Calculated properties

Crystal; Symmetry; Functional; 450 nm reflectance [%]; 550 nm reflectance [%]; 633 nm reflectance [%]; 650 nm reflectance [%]
CaTiRh; P4/nmm; DFT-r2SCAN; 46; 38; 47; 51
Ti₂Fe₃Zn; P6₃/mmc; DFT-r2SCAN; 56; 58; 58; 58
La₃Ir₄P₄; Immm; DFT-r2SCAN; 43; 46; 44; 44
Cu7GaAl4; P-1; DFT-r2SCAN; 65; 62; 59; 59